DFT results

1. one F atom on free-standing monolayer 1H-WS2 with two S vacancies, one in each face and as close as they can be, where it lands: r2SCAN+rVV10 calculated HOMO–LUMO gap at the Γ point in a periodic sheet of 79 atoms 0.55 eV